Crystal  Symmetry  System  Method  Remark  Result
(110)-oriented TiCoCuAl surface  P4mm  5.9-Å-thick slab  r2SCAN+rVV10  doubtful: it includes the strain energy of another functional's geometry  surface formation energy 2.04 J m⁻²
(010)-oriented Ga3AsSb2 surface  Imm2  12.7-Å-thick slab  PBE  -  electron affinity χ 4.19 eV